crystal & space group & system & functional & PBE0 band gap with 13% exact exchange [eV] \\
\hline
Li2HgSnTe4 & I-4 & share: 13 & PBE0 with 13% exact exchange & 1.71 \\